First-principles data

pristine Ru(0001), reaction [C2H3O2]* + TiCl4 → Cl* + [C2H3O2]TiCl3* at a full inhibitor layer of acetic acid (bound by AcOH → C2H3O2* + ½ H2; 7.6 per nm²), lateral cell area: 1.57 nm² by r2SCAN+rVV10 => Bader net atomic charge of the reacting Ru at the saddle point 0.09 e, Bader net atomic charge of the reacting O at the saddle point -1.19 e, Bader net atomic charge of the reacting Ti at the saddle point 2.05 e, Bader net atomic charge of the reacting Cl at the saddle point -0.60 e